[PBEsol] β-Ga2O3 in C2/m, P on O's site, threefold (two tetrahedral Ga neighbors) O site, charge +1, P relaxed off the site: on-site force constant of P (softest direction) = 21.0 eV/Å², on-site force constant of P (intermediate direction) = 22.4 eV/Å², on-site force constant of P (stiffest direction) = 24.6 eV/Å²
[HSE06] gallium antimonide-I, P_Sb, uncharged: on-site force constant of P (in any direction) = 10.2 eV/Å²
[PBEsol] B3 aluminum arsenide, P_Al, uncharged (remark: from a small supercell, whose images affect the defect strongly; the force constants are rough): on-site force constant of P (in any direction) = 7.5 eV/Å²
[r2SCAN] 3C-silicon carbide in F-43m, P_i, net charge +5 e: on-site force constant of P (softest direction) = 19.1 eV/Å², on-site force constant of P (intermediate direction) = 32.9 eV/Å², on-site force constant of P (stiffest direction) = 35.7 eV/Å²